Computed values

| crystal | system | method | mean Born effective charge of Hf [e] | mean Born effective charge of O [e] | mean Born effective charge of S [e] |
|---|---|---|---|---|---|
| m-HfO₂ in P21/c with S replacing anions on 3.12% of anion sites | fully relaxed Hf₃₂O₆₂S₂ supercell | r²SCAN+rVV10 | 5.16 | -2.60 | -1.91 |
| S-substituted polar orthorhombic HfO₂ (Pca2_1) with S on 6.25% of the anion sites | fully relaxed Hf₃₂O₆₀S₄ supercell | r²SCAN+rVV10 | 5.22 | -2.65 | -1.95 |